DFT-PBEsol predicts that FrTl₂Cl₃ (No. 139) has an orientationally averaged electronic relative permittivity εr,∞ of 3.663, a polarization-averaged long-wavelength refractive index of 1.914 and a birefringence n∥ − n⊥ relative to the optic axis of 0.023.

DFT-PBEsol gives ordered MgCuAs₀.₇₅P₀.₂₅ (No. 107) a lowest optical phonon frequency at Γ (imaginary shown as negative) of 79.29 cm-1.

HISS gives Ir2SnGeSe8 (P-1) a density of states within about 0.4 eV of the Fermi energy of 0.456 states/eV per atom.

DFT-PBEsol gives Cd₃Sc₃As₃Se₂S (No. 8) (remark: doubtful: it relaxed to a cell whose proportions differ from the given one's by over 8%) a static dielectric constant ε0 of 12.4.

In experiments on FeSi (P213), the band gap is 0.05 eV (B20, at low temperature, approximate). DFT (LDA) gives epsilon-iron monosilicide (No. 198) (remark: doubtful: the gap is so narrow that the bands may be crossed or inverted) a computed Eg of 0.14 eV.

DFT-PBEsol gives CaLaRhCu (Amm2) a density of states within about 0.2 eV of the Fermi energy of 0.628 states/eV per atom and a mean magnitude of the group velocity on the Fermi surface of 3.914 10⁵ m/s.

hybrid DFT (HSE06) gives AcLaTl₂S₄ (No. 10) a computed Eg of 2.82 eV.

DFT (LDA) gives hexagonal-diamond germanium (No. 194) (+1% strain applied along the [11̄00] axis) a strain-induced change in total energy of 0.917 meV atom⁻¹ and a tension-positive uniaxial stress of 1.260 GPa.

WC gives K2NiF4-type barium orthostannate (ε_biax = +0.8% in the (001) plane) a computed Eg (direct) of 3.049 eV.

PET-OMAD-S (machine-learned potential) gives Rb₂ScInI₂Br₄ (No. 2) a Hill shear modulus of 4.51 GPa, a Young's modulus (Voigt–Reuss–Hill average) of 12.17 GPa, a maximum zone-centre phonon frequency ω_max of the modelled cell of 235.3 cm-1, a ΔE_mix vs. R3̄ Rb₂ScInI₆ and R3̄ Rb₂ScInBr₆ of -4.992 meV atom⁻¹, a polycrystalline Poisson's ratio ν (Hill average) of 0.349 and an aggregate compressional wave velocity VP of 2.209 km s⁻¹.

BEEF-vdW predicts that ZrPt₂Ag (No. 139) has a product of resistivity and electron mean free path in the ab plane of 17.81 10⁻¹⁶ Ω m² and a c-axis resistivity scaling figure of merit (ρ0λ) of 11.25 10⁻¹⁶ Ω m².

DFT (LDA) gives TiRuCu₂ (No. 123) a formation enthalpy of -0.27 eV/atom.